DFT results

| crystal | theory | DOS within ~0.2 eV of EF [states/eV per atom] |
|---|---|---|
| ψ-Au3In2 | PBEsol+D3(BJ) | 0.278 |